At the PBE0@PBE level, Ga₂Al₃BN₆ (Cm, no. 8) shows a calculated bandgap energy of 5.08 eV.
According to r2SCAN+D3(BJ), InGa₂Al₂As₅ (Cm, no. 8) (+2% biaxial strain in the (001) plane) has a calculated bandgap energy of 1.05 eV.
At the PBEsol level, LaFe₂Pb₂ (I4/mmm, no. 139) shows a calculated bandgap energy of 0.00 eV.
According to r2SCAN+rVV10, Hf₂TiCrN₄ (P2/m, no. 10) (+3% biaxial strain in the (100) plane) has a calculated bandgap energy of 0.00 eV.
According to LDA, TiSn₃S₄Te₄ (C2/m, no. 12) has a calculated bandgap energy of 0.00 eV.
At the r2SCAN+D4 level, Li6S2HI (C2) (+3% biaxial strain in the (001) plane) shows a calculated bandgap energy of 3.66 eV.
According to PBE, KCuCl₂ (P4/mmm, no. 123) (on the lattice of AgCuCl2) has a calculated bandgap energy of 0.27 eV.
At the PBE0@PBE level, LiHTa₂O₆ (R3, no. 146) shows a calculated bandgap energy of 5.86 eV.